At the a collision-limit estimate on ωB97M(2)//PBE0-D3(BJ) level, the gas-phase reaction [Hf(OEt)4]2 → 2 Hf(OEt)4 (remark: not checked against measurements) shows a log10 of an upper bound on the high-pressure rate constant in s⁻¹ (200 °C) of 5.4, a log10 of an upper bound on the high-pressure rate constant in s⁻¹ (300 °C) of 8.6 and a log10 of an upper bound on the high-pressure rate constant in s⁻¹ (400 °C) of 10.8.
At the rev-vdW-DF2//r²SCAN+rVV10 level, the reaction SiH3* → SiH2* + H* (decomposition of an adsorbed fragment; the group's H moves to a surface C atom that is bonded to its site) at two bonded surface atoms (Si-SiH3 and bare C) on 4H-SiC(11$\bar{2}$0) with H on all other sites (1.07 nm² supercell) (remark: r2SCAN+rVV10 missed its lab check on barriers) shows an activation barrier of 1.09 eV and a reverse barrier of 1.65 eV.
At the a collision-limit estimate on ωB97M(2)//PBE0-D3(BJ) level, the gas-phase reaction Ta(NEt)Et3 → Ta(NEt)Et2 + Et (remark: not checked against measurements) shows a log10 of an upper bound on the high-pressure rate constant in s⁻¹ (200 °C) of -15.1, a log10 of an upper bound on the high-pressure rate constant in s⁻¹ (300 °C) of -9.1 and a log10 of an upper bound on the high-pressure rate constant in s⁻¹ (400 °C) of -4.8.
At the scalar-relativistic r²SCAN level, a pair of neutral Rb and Bi atoms in vacuum (zero of energy at infinitely separated atoms, lowest electronic state obtained) (remark: not checked against measurements; lacks spin-orbit coupling, which matters here) shows an interaction energy (1.8 Å apart) of 15.25 eV, an interaction energy (2 Å apart) of 7.582 eV, an interaction energy (2.2 Å apart) of 3.803 eV, an interaction energy (2.4 Å apart) of 1.952 eV, an interaction energy (2.6 Å apart) of 0.534 eV and an interaction energy (2.8 Å apart) of -0.224 eV.
According to transition-state theory on r²SCAN+rVV10, the reaction O-H* + MoO2Cl2 → O-MoO2Cl* + HCl at a full inhibitor layer of 3-hexyne (bound by hexyne + H* → C6H11*; 2.7 per nm²), less one molecule per cell, on amorphous TiO$_{2}$ with 4.1 OH per 100 Å² of surface (supercell area 1.46 nm², p$_{gas}$ = 10 Pa) (remark: not checked against measurements; an unconfirmed saddle; one patch of a glass that a learned potential made; the separated products may be too high; with estimated vibrations) has a log10 of the net rate per site in s⁻¹, ignoring competing reactions (250 °C) of 4.2, a log10 of the net rate per site in s⁻¹, ignoring competing reactions (400 °C) of 4.1 and a log10 of the net rate per site in s⁻¹, ignoring competing reactions (550 °C) of 4.0.
According to ωB97M(2)//PBE0-D3(BJ), the gas-phase reaction AlEt3(AsH3) → AlEt3 + AsH3 (remark: this method missed its lab check) has a bond dissociation enthalpy at 298 K of 35.5 kJ/mol.
At the rev-vdW-DF2 level, C$_{2}$H$_{2}$ on W(110) (remark: this method missed its lab check) shows an adsorption energy (negative if bound) of -4.53 eV and a formation energy (against CH4(g) and H2(g)) of -0.02 eV.
At the scalar-relativistic r²SCAN level, a pair of neutral B and C atoms in vacuum (lowest electronic state found, head-on collision, vs. center-of-mass energy) (remark: not checked against measurements) shows a distance of closest approach (at 1 eV) of 1.040 Å, a distance of closest approach (at 3 eV) of 0.998 Å, a distance of closest approach (at 10 eV) of 0.894 Å, a distance of closest approach (at 30 eV) of 0.732 Å, a distance of closest approach (at 100 eV) of 0.4915 Å and a distance of closest approach (at 300 eV) of 0.3149 Å.